According to HISS, O_i in the interfacial region of Si2N2O on Si(001) (depth of 4.4 Å in amorphous Si2N2O from interface 1, 2 Si neighbor(s) in charge state 0, 3 Si neighbor(s) in charge state -2) (remark: one site in one model; shallow levels aren't counted; includes a wider rearrangement of the stack) has a stable charge state throughout the Si band gap of 0.00 e.
According to r2SCAN, interstitial-type O defect near the interface of an orthorhombic Hf0.5Zr0.5O2(100) layer on non-crystalline Al2O3 (0.6 Å into the orthorhombic Hf0.5Zr0.5O2 from interface 1, bonded to 1 Hf + 1 O + 1 Zr at charge 0, bonded to 2 Al + 1 Hf + 1 Zr at charge -2) (remark: one site in one model; a metastable level in HSE06; the defect moves or rebonds away from this site; the same calculation in HSE06 missed its lab check) has a position of the 0/-1 level above the valence-band top of orthorhombic Hf0.5Zr0.5O2 of 1.92 eV.
At the rev-vdW-DF2//r2SCAN+rVV10 level, the reaction Zr* + F* + SiH4(g) → ZrH* + SiH3F(g) at a top Zr atom (originally bonded to 6 F) on β-ZrF4(-111) (1.80 nm² cell) (remark: not checked against measurements) shows a reaction energy of the ligand's uptake of 1.13 eV.
At the G0W0 from r2SCAN + r2SCAN relaxation energies level, an Ir_La center in A-lanthanum(III) oxide (remark: spin-orbit coupling matters here, and is left out; less sure for a partly filled d or f shell; r2SCAN misplaces the host's 4f levels; the host's gap may be too narrow; not converged with the cell's size; not checked against measurements) shows an ε(−/2−) − Ev of 3.19 eV.